Simulation summary

Compound & Functional & Remark & Volumetric mass density [g cm⁻³] & Average coordination number Z & Mean nearest-neighbour bond distance [angstrom] & Formation energy per atom [eV atom⁻¹] \\
\hline
non-crystalline Co₀.₈₉Ta₀.₁₁ & r²SCAN & a learned potential made the glass & 10.319 & 12.507 & 2.554 & 0.079 \\